Simulation summary

When Pb8Tb18I18Cl [P-3m1] (element: Cl) is calculated with r²SCAN+rVV10, harmonic, the single-axis r.m.s. atomic displacement √⟨u²⟩ of Cl at T = 298 K (r2SCAN meta-GGA) is 0.132 Å.